Sc3Cu3SiGe2 (P-62m) / r2SCAN / density of states within about 0.2 eV of the Fermi level: 0.161 states/eV per atom
MnP-type NiGe (110), 8.7 Å thick / BEEF-vdW / density of states within about 0.2 eV of the Fermi level: 0.458 states/eV per atom